Calculated properties

Within r2SCAN, Al,V co-doped antipolar orthorhombic Pbca HfO2 with 6.25% Al and 6.25% V on the cation sites (0 GPa, Hf28Al2V2O64 quasirandom supercell, single configuration) (remark: not checked against measurements) is found to have a shortest edge of the pseudocubic cell of 4.957 Å, a middle edge of the pseudocubic cell of 5.035 Å and a longest edge of the pseudocubic cell of 5.184 Å.
Within optB86b-vdW on r²SCAN geometries, vacancy-mediated osmium diffusion in CTa (Fm-3m, #225) (substitutional on the C site, paired with a C vacancy, chemical potentials limited by the elemental phases or spontaneous vacancy formation, competing compounds neglected) (remark: the same calculation in r2SCAN missed its lab check; diffusion in real samples may be far faster) is found to have an activation energy of diffusion with equilibrium vacancies (Ta-rich) of 2.53 eV and an activation energy of diffusion with equilibrium vacancies (C-rich) of 3.13 eV.
Within HSE06, the carbon–carbon complex (CN–CB) in h-BN (P63/mmc, #194) (at the measured lattice, charge -1, spin 1/2, about C2v symmetry, nucleus: B with 3 N at 1.44 to 1.45 Å, 2.49 Å from the atom with the most spin, mean of 2 alike) (remark: in a test radical the isotropic part was over 25% off the all-electron value) is found to have an isotropic ¹¹B hyperfine coupling a of 3.25 MHz and an axial ¹¹B hyperfine coupling b (A∥ = a + 2b) of 2.31 MHz.
Within r2SCAN, an SnS-type monolayer of GeS (at +2% strain along the armchair axis with the other axis held, in a form that is relaxed from a start with the two planes slid opposite ways, and the metals close together between the chalcogens, on the polar form's lattice) (remark: not checked against measurements) is found to have an energy relative to the polar form of 87.88 meV per 4-atom cell.
The tantalum–germanium complex (TaZr–GeZr) in monoclinic O2Zr (P21/c, #14) (charge 0, spin 1/2, about C1 symmetry, nucleus: Ge with 3 O at 1.84 to 1.86 Å, part of the defect and with the most spin) was studied in HSE06 (remark: this charge is never the stable one; the isotropic part lacks core polarization), where its principal ⁷³Ge hyperfine value (smallest in size) equals -1049 MHz, its principal ⁷³Ge hyperfine value (middle in size) equals -1049 MHz and its principal ⁷³Ge hyperfine value (largest in size) equals -1096 MHz.
Within r²SCAN+rVV10, a V atom (in Cl2OV; bonded to O and 2 Cl, and to 2 O of the surface) of the adsorbed product of the step O-H* + VOCl3 → O-VOCl2* + HCl on hydroxylated m-HfO2(-111) slab with 2.3 singly coordinated and 2.3 bridge-bonded OH groups per nm² of surface (adsorbed at a surface density of 0.76 × 10¹⁴ per cm²) (remark: the product may have lower forms) is found to have a bond length V-O of 1.66 Å, a shortest bond length V-Cl of 2.19 Å, a longest bond length V-Cl of 2.35 Å, a shortest bond length V-O (to the surface) of 1.68 Å, a longest bond length V-O (to the surface) of 1.99 Å and a height above the adsorbate-free surface's top heavy atom of 0.6 Å.
polar orthorhombic (Pca21) ZrO2 with Y on 3.12% of the cation sites and Cl on 1.56% of the anion sites (stress-free, one quasi-random Zr31YO63Cl cell, uniform polarization reversal with oxygen crossing the cation planes, through Pbcm) was studied in r2SCAN (remark: the same calculation in r2SCAN+rVV10 missed its lab check; real films switch at far lower fields), where its intrinsic coercive field from the path's steepest slope (forward) equals 14.2 MV/cm and its intrinsic coercive field from the path's steepest slope (backward) equals 13.6 MV/cm.
Within r²SCAN ΔSCF, an O atom (of a hydroxyl; neighbours Zn at 2.04 Å (which has 4 O), Zn at 2.05 Å (4 O), Zn at 2.12 Å (4 O); H at 0.979 Å; 0.98 Å from the defect) at interstitial H (charge +1; as a hydroxyl; nearest metals Zn at 2.3 Å, Zn at 2.4 Å, Ga at 2.5 Å, Zn at 2.5 Å and Zn at 2.5 Å) in a-Ga-Zn-O (cation ratio Ga:Zn = 1:2) (remark: a learned potential made the glass; without the cell's charged background, about 0.2 eV higher per unit of positive charge) is found to have a core-level O 1s binding-energy shift (relative to its element's mean in the defect-free film) of 1.62 eV.